First-principles data

| compound | symmetry | system | theory | remark | work function [eV] | measured |
|---|---|---|---|---|---|---|
| tetragonal Al₃Zr | I4/mmm, no. 139 | (001) slab, outer planes as cut: Al2/Al/Zr/Al2 at depths of 0.0/2.2/2.3/4.3 Å, axes: 4.0 × 4.0 × 17.3 Å | rev-vdW-DF2 | not checked against measurements | 4.34 | Al3Zr (phase not stated): work function = 3.31 eV (1400 K, approximate) |